Calculated properties

| compound | space group | case | method | remark | energy per atom referenced to the Imma structure [meV per atom] |
|---|---|---|---|---|---|
| LaTiNO₂ | No. 24 | - | r2SCAN | doubtful: it includes the strain energy of another functional's geometry | -51.33 |
| ordered W₀.₅Mo₀.₅ | No. 74 | started as C2/m | r2SCAN+SOC | doubtful: it includes the strain energy of another functional's geometry | 1.61 |
| lead hafnate | No. 140 | - | PBE | - | 4.99 |
| TaW | No. 65 | - | PBEsol | doubtful: it includes the strain energy of another functional's geometry | 38.62 |
| tetragonal barium metaplumbate | No. 140 | - | PBEsol | - | 1.85 |
| cubic SrSnO3 | Pm-3m | - | r2SCAN | - | 30.97 |
| cubic SRO | No. 221 | - | PBE | doubtful: it includes the strain energy of another functional's geometry | 32.70 |
| barium stannate | No. 74 | started as Pnma | rigid-ion Morse (force field) | - | 0.00 |
| YAlSe3 | P63/mmc | - | PW91 | doubtful: it includes the strain energy of another functional's geometry | -61.16 |
| Ca₃GeS | No. 221 | - | LDA | - | 170.6 |
| CuIn | No. 166 | - | MACE-MPA-0 (machine-learned potential) | - | 75.97 |
| magnesium gallate | No. 160 | - | PW91 | doubtful: it includes the strain energy of another functional's geometry | 21.38 |
| silica | No. 180 | - | LDA | doubtful: it includes the strain energy of another functional's geometry | -51.25 |
| Sr2PbO4-type cadmium stannate | - | - | SevenNet-l3i5 (machine-learned potential) | - | 1.00 |
| yttrium orthoaluminate | No. 167 | - | SevenNet-0 (machine-learned potential) | - | 3.57 |